Calculated properties

1. amorphous Si3N4 terminated with 4.3 F and 4.3 NH per nm², surface N atom (bonded to H and Si, and to O of the adsorbate; 0.4 Å below the adsorbate-free surface's top heavy atom) beside reacted O3 (split into O (on N) and O2 (on Si)), coverage 0.86 × 10¹⁴ cm⁻²: r2SCAN on r2SCAN+rVV10 geometries (remark: one small patch, and a learned potential made the glass; the surface is metastable, as it has a lower form; other products may be lower) ground-state Bader charge of N -0.74 e, QTAIM charge of N in the presence of the core hole, including the hole's charge -0.83 e
2. aluminum nitride, complex of an interstitial H atom and an Y dopant on an Al site, net charge +1 e: DFT-r2SCAN 2-atom average QTAIM charge for the higher-valued of 2 kinds of N site 3.2 Å from the defect centre -2.26 e, mean QTAIM charge q(N) of 2 atoms 3.3 Å from the centre of the defect -2.39 e, mean QTAIM charge q(Al) of 3 atoms 3.8 Å from the centre of the defect 2.40 e
3. Mo(110) with half a monolayer of O adsorbed at three-fold hollows in a (2×1) pattern, N atom (bonded to 2 C and Si) of intact adsorbed SiH3(NMe2), coverage 0.89 × 10¹⁴ cm⁻²: r2SCAN on r2SCAN+rVV10 geometries (remark: at best metastable, as a reacted form is lower) ground-state Bader charge of N -1.57 e, QTAIM charge of N in the presence of the core hole, including the hole's charge -1.34 e, Bader electron gain ΔN of the adsorbate in response to core ionization (overestimates the transferred charge) 0.38
4. clean TiN(100), N atom (in H6NSi2; bonded to 2 Si, and to Ti of the surface) of the adsorbed product of the step SiH3(NSi2H6) → SiH3* + NSi2H6*, coverage 0.86 × 10¹⁴ cm⁻²: r2SCAN on r2SCAN+rVV10 geometries (remark: the program warned about the relaxation's electronic state; the product may have lower forms) ground-state Bader charge of N -2.16 e, QTAIM charge of N in the presence of the core hole, including the hole's charge -1.67 e, Bader electron gain ΔN of the adsorbate in response to core ionization (overestimates the transferred charge) 0.46
5. clean m-HfO2(-111), N atom (bonded to 2 C and Zr, and to Hf of the surface; N-C 1.46 to 1.48 Å, N-Zr 2.37 Å, N-surface Hf 2.37 Å) of intact adsorbed ZrCp(NMe2)3, coverage 0.76 × 10¹⁴ cm⁻²: r2SCAN on r2SCAN+rVV10 geometries ground-state Bader charge of N -1.28 e, QTAIM charge of N in the presence of the core hole, including the hole's charge -1.21 e, Bader electron gain ΔN of the adsorbate in response to core ionization (overestimates the transferred charge) 0.21
6. wurtzite GaN in P63mc, In on Ga's site next to interstitial Be, charge +2: DFT-r2SCAN Bader charge of one N atom 0.3 Å from the defect center -1.84 e, mean QTAIM charge q(Ga) of 2 atoms 2.0 Å from the centre of the defect 1.58 e, Bader charge of one Ga atom 2.3 Å from the defect center 1.60 e, mean QTAIM charge q(N) of 2 atoms 3.0 Å from the centre of the defect -1.84 e, Bader charge of one N atom 3.2 Å from the defect center -1.59 e, mean QTAIM charge q(N) of 3 atoms 3.3 Å from the centre of the defect -1.60 e
7. h-BN in P63/mmc, N on B's site next to O on N's site, at the measured lattice, charge -1, atom: N with 2 N at 1.46 to 1.47 Å, part of the defect: DFT-r2SCAN ground-state Bader charge of N -0.34 e, defect-induced change in the Bader charge on nitrogen 1.88 e
8. silicon in No. 227, N_Si at the ESF on the (111) plane, charge state 0, with its electron or hole retained, as under heavy doping: r2SCAN (VASP) Bader charge of N at the site nearest the fault plane -2.1 e, d_min(N–Si) at the site closest to the fault plane 2.006 angstrom, N off-site displacement (site nearest the fault plane) 0.01 angstrom, Bader charge of N far from the fault -2.1 e, d_min(N–Si) far from the fault 2.013 angstrom, off-center displacement of N far from the fault 0.00 angstrom
9. bare Pt(111), N atom (in NH; bonded to H, and to 3 Pt of the surface) of the adsorbed product of the step NH2* → NH* + H* (earlier: NH2 is adsorbed alone), coverage 0.94 per nm²: r2SCAN on r2SCAN+rVV10 geometries (remark: the program warned about the relaxation's electronic state; the product may have lower forms) ground-state Bader charge of N -0.90 e, QTAIM charge of N in the presence of the core hole, including the hole's charge -1.05 e, Bader electron gain ΔN of the adsorbate in response to core ionization (overestimates the transferred charge) 0.97
10. zircon-type hafnium silicate, complex of a Si-on-Hf antisite and a N dopant on an O site, charge -1, atom: N with 2 Si at 1.67 to 1.71 Å and 1 Hf at 2.23 Å, part of the defect: DFT-r2SCAN ground-state Bader charge of N -2.09 e
11. uncovered (0001) face of titanium, N atom (in C4H10NSi; bonded to 2 C and Si) of reacted SiMe2(NMe2)2 (split into C4H10NSi (on Ti), 2 × H (on Ti) and C2H6N (on Ti)), coverage 0.84 × 10¹⁴ cm⁻²: r2SCAN on r2SCAN+rVV10 geometries (remark: other products may be lower; the hole is probably overscreened in this small cell) QTAIM charge of N in the presence of the core hole, including the hole's charge -1.33 e, Bader electron gain ΔN of the adsorbate in response to core ionization (overestimates the transferred charge) 0.65
12. chlorine-passivated α-Al2O3(0001), 5.1 terminal Cl + 5.1 bridging OH per nm², N atom (in C4H12NSi; bonded to 2 C and Si, and to Al of the surface) of the adsorbed product of the step O-H* + SiH2(NEt2)2 → O-SiH2(NEt2)* + HNEt2, coverage 0.73 × 10¹⁴ cm⁻²: r2SCAN on r2SCAN+rVV10 geometries (remark: the product may have lower forms) ground-state Bader charge of N -1.55 e, QTAIM charge of N in the presence of the core hole, including the hole's charge -1.36 e, Bader electron gain ΔN of the adsorbate in response to core ionization (overestimates the transferred charge) 0.21
13. (001)-oriented anatase TiO2 after surface hydroxylation (4.7 × 10¹⁴ terminal OH groups/cm²), N atom (in C6H16N, which has no bond to the surface; bonded to H and 3 C; donating an H bond to O) of reacted NEt3 (turned into C6H16N (with H from the slab, with no bond to the surface)), coverage 0.78 × 10¹⁴ cm⁻²: r2SCAN on r2SCAN+rVV10 geometries (remark: the real surface's full reconstruction is left out; other products may be lower) ground-state Bader charge of N -1.12 e, QTAIM charge of N in the presence of the core hole, including the hole's charge -1.17 e, Bader electron gain ΔN of the adsorbate in response to core ionization (overestimates the transferred charge) 0.11
14. bare Pnma-NiSi(010) (shortest cell edge along b), N atom (bonded to 2 C and Hf; one of 2 alike) of intact adsorbed Hf(NMe2)4, coverage 0.44 × 10¹⁴ cm⁻²: r2SCAN on r2SCAN+rVV10 geometries (remark: the thin slab distorts; the surface is metastable, as it has a lower form; partly dissociated, with a bond stretched by over 18%) ground-state Bader charge of N -1.28 e, QTAIM charge of N in the presence of the core hole, including the hole's charge -1.19 e, Bader electron gain ΔN of the adsorbate in response to core ionization (overestimates the transferred charge) 0.50, range of initial-state N 1s core-level shifts among like atoms (max − min) 0.07 eV
15. low-cristobalite SiO2 (101) facet carrying trimethylsilyloxy groups at 2.4/nm² and OH at 2.4/nm², N atom (in a molecule with no bond to the surface; bonded to 2 C and Si; one of 3 alike) of intact adsorbed SiH(NMe2)3, coverage 0.61 × 10¹⁴ cm⁻²: r2SCAN on r2SCAN+rVV10 geometries (remark: one of several forms of this termination) ground-state Bader charge of N -1.57 e, QTAIM charge of N in the presence of the core hole, including the hole's charge -1.34 e, Bader electron gain ΔN of the adsorbate in response to core ionization (overestimates the transferred charge) 0.08, range of initial-state N 1s core-level shifts among like atoms (max − min) 0.29 eV
16. bixbyite (Ia-3) In2O3 with a hydroxylated (111) face carrying bridging OH at an areal density of 3.4 nm⁻², N atom (in C4H13N2OSn; bonded to 2 C and Sn; accepting an H bond from O) of the adsorbed product of the step O-Sn(NMe2)3* + H2O → O-Sn(NMe2)2(OH)* + HNMe2 (earlier: Sn(NMe2)4 binds at O-H and loses NMe2 as HNMe2), coverage 0.56 × 10¹⁴ cm⁻²: r2SCAN on r2SCAN+rVV10 geometries (remark: the product may have lower forms) ground-state Bader charge of N -1.24 e, QTAIM charge of N in the presence of the core hole, including the hole's charge -1.19 e, Bader electron gain ΔN of the adsorbate in response to core ionization (overestimates the transferred charge) 0.26
17. bare Ir(111), N atom (bonded to 2 C and W, and to Ir of the surface; one of 2 alike) of intact adsorbed W(NtBu)2(NMe2)2, coverage 0.63 per nm²: r2SCAN on r2SCAN+rVV10 geometries ground-state Bader charge of N -1.13 e, QTAIM charge of N in the presence of the core hole, including the hole's charge -1.14 e, Bader electron gain ΔN of the adsorbate in response to core ionization (overestimates the transferred charge) 0.68
18. amorphous InGaZnO4 surface at a coverage of 6.9 OH per nm², N atom (bonded to 2 C and Ga, and to Ga of the surface) of intact adsorbed Ga(NMe2)3, coverage 0.86 × 10¹⁴ cm⁻²: r2SCAN on r2SCAN+rVV10 geometries (remark: one small patch, and a learned potential made the glass; the surface is metastable, as it has a lower form; a bond of the surface opens) ground-state Bader charge of N -1.26 e, QTAIM charge of N in the presence of the core hole, including the hole's charge -1.19 e, Bader electron gain ΔN of the adsorbate in response to core ionization (overestimates the transferred charge) 0.23
19. amorphous SiO2 between TiN(001) electrodes with 1.7 more O per nm², N atom (bonded to 6 Ti at 2.02 to 2.15 Å; 3.0 Å from the defect's centre; 4.2 Å into the electrode from the electrode's other outer plane) at O on N's site (4.2 Å into the electrode from the electrode's outer plane) in a stack: DFT-r2SCAN (remark: one small model of the interface) ground-state Bader charge of N -1.83 e
20. O(2×2)/Ru(0001) surface with hcp-site O at 1/4 ML coverage, N atom (bonded to H and 2 C, and to Ru of the surface; donating an H bond to O) of intact adsorbed HNEt2, coverage 0.99 × 10¹⁴ cm⁻²: r2SCAN on r2SCAN+rVV10 geometries ground-state Bader charge of N -1.12 e, QTAIM charge of N in the presence of the core hole, including the hole's charge -1.19 e, Bader electron gain ΔN of the adsorbate in response to core ionization (overestimates the transferred charge) 0.38
21. hydroxyl-covered hexagonal La2O3(0001) bearing 10.0 OH groups per square nanometer, N atom (in C4H13HfN2O; bonded to 2 C and Hf; accepting an H bond from O; one of 2 alike) of the adsorbed product of the step O-Hf(NMe2)3* + H2O → O-Hf(NMe2)2(OH)* + HNMe2 (earlier: Hf(NMe2)4 binds at O-H and loses NMe2 as HNMe2), coverage 0.83 × 10¹⁴ cm⁻²: r2SCAN on r2SCAN+rVV10 geometries (remark: one of several forms of this termination; the surface is metastable, as it has a lower form; the product may have lower forms; a little less sure, as it converged slowly) QTAIM charge of N in the presence of the core hole, including the hole's charge -1.21 e, Bader electron gain ΔN of the adsorbate in response to core ionization (overestimates the transferred charge) 0.17